Simulation summary

a-Al₀.₈Ta₀.₂O₁.₂₄N₀.₃₁/4H-SiC stack / dielectric-dependent PBE0 (remark: a learned potential made the glass) / calculated gate dielectric bandgap: 5.806 eV
a-Al₀.₉La₀.₁O₁.₅/InGaAs₂ stack / dielectric-dependent PBE0 (remark: a learned potential made the glass; this method failed its lab check) / calculated gate dielectric bandgap: 7.063 eV
a-Al₀.₈Nd₀.₂O₁.₅/GaN stack / dielectric-dependent PBE0 (remark: a learned potential made the glass; 4f levels left out) / calculated gate dielectric bandgap: 6.724 eV
amorphous Ga2Zn2O5 on 4H-SiC / dielectric-dependent PBE0 (remark: a learned potential made the glass) / calculated gate dielectric bandgap: 3.858 eV
amorphous Tm0.9Ba0.1O1.45 on 4H-SiC / dielectric-dependent PBE0 (remark: a learned potential made the glass; 4f levels left out) / calculated gate dielectric bandgap: 5.573 eV
a-P₀.₆Zr₀.₄O₂.₃/WS₂ monolayer stack / dielectric-dependent PBE0 (remark: a learned potential made the glass; this method failed its lab check) / calculated gate dielectric bandgap: 7.580 eV
a-Mg₀.₆Si₀.₄O₁.₀₂N₀.₂₅/4H-SiC stack / dielectric-dependent PBE0 (remark: a learned potential made the glass) / calculated gate dielectric bandgap: 5.770 eV
amorphous Mg0.9Lu0.1O1.05 on GaN / dielectric-dependent PBE0 (remark: a learned potential made the glass) / calculated gate dielectric bandgap: 5.681 eV
a-Ti₀.₈Nd₀.₂O₁.₉/GaP stack / dielectric-dependent PBE0 (remark: a learned potential made the glass; this method failed its lab check; 4f levels left out) / calculated gate dielectric bandgap: 4.770 eV
a-Sc₀.₇Al₀.₃O₁.₅/Si stack / dielectric-dependent PBE0 (remark: a learned potential made the glass; this method failed its lab check) / calculated gate dielectric bandgap: 6.298 eV
amorphous Zn0.8Al0.2O1.1 on GaSb / dielectric-dependent PBE0 (remark: a learned potential made the glass; this method failed its lab check) / calculated gate dielectric bandgap: 3.922 eV
amorphous Hf0.7Ga0.3O1.85 on InGaP2 / dielectric-dependent PBE0 (remark: a learned potential made the glass; this method failed its lab check) / calculated gate dielectric bandgap: 5.968 eV
amorphous Ti1O1.71N0.19 on 4H-SiC / dielectric-dependent PBE0 (remark: a learned potential made the glass) / calculated gate dielectric bandgap: 3.911 eV
amorphous Si0.7Ca0.3O1.7 on Si / dielectric-dependent PBE0 (remark: a learned potential made the glass; this method failed its lab check) / calculated gate dielectric bandgap: 8.223 eV
a-Lu₀.₆Ga₀.₄O₁.₀₉N₀.₂₇/SiGe stack / dielectric-dependent PBE0 (remark: a learned potential made the glass; this method failed its lab check) / calculated gate dielectric bandgap: 4.091 eV
a-B₀.₉Dy₀.₁O₁.₅/4H-SiC stack / dielectric-dependent PBE0 (remark: a learned potential made the glass; 4f levels left out) / calculated gate dielectric bandgap: 9.253 eV
a-Sn₀.₇Zr₀.₃O₂/Si stack / dielectric-dependent PBE0 (remark: a learned potential made the glass; this method failed its lab check) / calculated gate dielectric bandgap: 3.711 eV
a-Si₀.₆Ba₀.₄O₁.₆/GaN stack / dielectric-dependent PBE0 (remark: a learned potential made the glass) / calculated gate dielectric bandgap: 7.304 eV
amorphous Ga1O1.09N0.27 on InP / dielectric-dependent PBE0 (remark: a learned potential made the glass; this method failed its lab check) / calculated gate dielectric bandgap: 3.633 eV
a-Dy₀.₇Ga₀.₃O₁.₅/4H-SiC stack / dielectric-dependent PBE0 (remark: a learned potential made the glass; 4f levels left out) / calculated gate dielectric bandgap: 5.471 eV
a-Si₀.₆Al₀.₄O₁.₈/MoS₂ monolayer stack / dielectric-dependent PBE0 (remark: a learned potential made the glass; this method failed its lab check) / calculated gate dielectric bandgap: 8.709 eV
amorphous AlSmO3 on InAs / dielectric-dependent PBE0 (remark: a learned potential made the glass; this method failed its lab check; 4f levels left out) / calculated gate dielectric bandgap: 6.228 eV
amorphous Al2Ba2O5 on GaN / dielectric-dependent PBE0 (remark: a learned potential made the glass) / calculated gate dielectric bandgap: 5.555 eV
a-Ge₀.₇Hf₀.₃O₂/4H-SiC stack / dielectric-dependent PBE0 (remark: a learned potential made the glass) / calculated gate dielectric bandgap: 6.584 eV
a-Ba₀.₇Hf₀.₃O₀.₇₉N₀.₃₄/4H-SiC stack / dielectric-dependent PBE0 (remark: a learned potential made the glass) / calculated gate dielectric bandgap: 3.173 eV
amorphous Ti0.9Al0.1O1.95 on monolayer MoS2 / dielectric-dependent PBE0 (remark: a learned potential made the glass; this method failed its lab check) / calculated gate dielectric bandgap: 4.754 eV
a-Tm₀.₉Mg₀.₁O₁.₄₅/4H-SiC stack / dielectric-dependent PBE0 (remark: a learned potential made the glass; 4f levels left out) / calculated gate dielectric bandgap: 5.756 eV
amorphous Zn0.9Si0.1O1.1 on 4H-SiC / dielectric-dependent PBE0 (remark: a learned potential made the glass) / calculated gate dielectric bandgap: 3.747 eV
amorphous Ta0.8Sc0.2O1.97N0.22 on 4H-SiC / dielectric-dependent PBE0 (remark: a learned potential made the glass) / calculated gate dielectric bandgap: 4.834 eV
amorphous Al2Be2O5 on GaN / dielectric-dependent PBE0 (remark: a learned potential made the glass) / calculated gate dielectric bandgap: 7.666 eV
a-Ga₀.₈Y₀.₂O₁.₅/GaN stack / dielectric-dependent PBE0 (remark: a learned potential made the glass) / calculated gate dielectric bandgap: 4.906 eV
a-Mg₀.₇Y₀.₃O₀.₈₄N₀.₂₁/4H-SiC stack / dielectric-dependent PBE0 (remark: a learned potential made the glass) / calculated gate dielectric bandgap: 4.020 eV